Compound	Case	Functional	Remark	Molecular adsorption energy (negative if bound) [eV]
bare Ru(0001)	(cyclopentadienyl)tris(dimethylamido)hafnium adsorbed on a full inhibitor layer of butyl(dimethylamino)dimethylsilane (bound by SiMe2(nBu)(NMe2) → SiC8H20N* + ½ H2; 1.9 per nm²), 1.57 nm² cell	r2SCAN+rVV10	not checked against measurements	-0.78
bare TiN(100)	bis(ethylcyclopentadienyl)manganese adsorbed, 1.16 nm² cell	r2SCAN+rVV10	not checked against measurements; crowded by its periodic images; the adsorbed molecule has a nearly broken bond; the gas's spin state is unsure	-1.82
clean W(110) surface	bis(diethylamino)silane adsorbed on a full inhibitor layer of butanethiol (bound by BuSH → C4H9S* + ½ H2; 6.1 per nm²), 1.48 nm² supercell	rev-vdW-DF2//r2SCAN+rVV10	not checked against measurements	-0.41
Si(110), with one H on each top Si atom	MoCl5 adsorbed, 1.25 nm² cell	rev-vdW-DF2//r2SCAN+rVV10	not checked against measurements	-0.48